[r²SCAN+rVV10 shifted to the HSE06 gap] trigonal MgSb₄Te₇ in P3̄m1, trigonal: refractive index at long wavelengths = 5.31, electronic permittivity = 28.2, refractive index at 589 nm = 5.87, birefringence at long wavelengths = 0.446, birefringence at 589 nm = 2.114, onset of direct absorption at 1 per μm = 0.69 eV
[r²SCAN+rVV10 shifted to the HSE06 gap] orthorhombic RbLi₂Br₂Cl in Cmcm, orthorhombic: refractive index at long wavelengths = 1.65, electronic permittivity = 2.71, refractive index at 589 nm = 1.67, birefringence at long wavelengths = 0.012, birefringence at 589 nm = 0.012, Abbe number = 42
[r²SCAN shifted to the HSE06 gap] MgZnHfO4 in Imma: refractive index at long wavelengths = 1.89, electronic permittivity = 3.57, refractive index at 589 nm = 1.92, birefringence at long wavelengths = 0.070, birefringence at 589 nm = 0.074, Abbe number = 44
[r²SCAN shifted to the HSE06 gap] KCO2N3 in P21/c: refractive index at long wavelengths = 1.69, electronic permittivity = 2.84, refractive index at 589 nm = 1.73, birefringence at long wavelengths = 0.458, birefringence at 589 nm = 0.504, Abbe number = 23
[r²SCAN shifted to the HSE06 gap + spin-orbit coupling] trigonal FrRb₂At₃ in P3̄m1, trigonal: refractive index at long wavelengths = 1.82, electronic permittivity = 3.32, refractive index at 589 nm = 1.90, birefringence at long wavelengths = 0.006, birefringence at 589 nm = 0.008, Abbe number = 13
[r²SCAN+U+rVV10 shifted to the HSE06 gap] tetragonal CdFeCl₄ in I4̄, tetragonal: refractive index at long wavelengths = 1.77, electronic permittivity = 3.15, refractive index at 589 nm = 1.81, birefringence at long wavelengths = 0.007, birefringence at 589 nm = 0.007, Abbe number = 29
[r²SCAN+rVV10 shifted to the HSE06 gap] trigonal MgMn₂O₈ in P3̄m1, trigonal: refractive index at long wavelengths = 2.32, electronic permittivity = 5.37, refractive index at 589 nm = 2.57, birefringence at long wavelengths = 0.031, birefringence at 589 nm = 0.039, Abbe number = 5.2
[r²SCAN shifted to the HSE06 gap] orthorhombic LiCuPa₂S₅ in Cmc2₁, orthorhombic: refractive index at long wavelengths = 3.89, electronic permittivity = 15.2, refractive index at 589 nm = 3.22, birefringence at long wavelengths = 0.781, birefringence at 589 nm = 0.742, onset of direct absorption at 1 per μm = 0.70 eV
[r²SCAN+rVV10 shifted to the HSE06 gap] CsCu2SbCl6 in R-3: refractive index at long wavelengths = 1.88, electronic permittivity = 3.53, refractive index at 589 nm = 1.96, birefringence at long wavelengths = 0.129, birefringence at 589 nm = 0.166, Abbe number = 13
[r²SCAN shifted to the HSE06 gap] K2MgPd2O6 in C2/m: refractive index at long wavelengths = 2.23, electronic permittivity = 4.97, refractive index at 589 nm = 2.36, birefringence at long wavelengths = 0.308, birefringence at 589 nm = 0.377, Abbe number = 12
[r²SCAN shifted to the HSE06 gap] monoclinic Ba(O₂)₂ in P2₁/c, monoclinic: refractive index at long wavelengths = 1.73, electronic permittivity = 2.99, refractive index at 589 nm = 1.92, birefringence at long wavelengths = 0.255, birefringence at 589 nm = 0.329, onset of direct absorption at 1 per μm = 2.35 eV
[r²SCAN+rVV10 shifted to the HSE06 gap] monoclinic PaIBr in C2/m, monoclinic: refractive index at long wavelengths = 4.47, electronic permittivity = 19.9, refractive index at 589 nm = 2.87, birefringence at long wavelengths = 2.389, birefringence at 589 nm = 0.652, onset of direct absorption at 1 per μm = 0.52 eV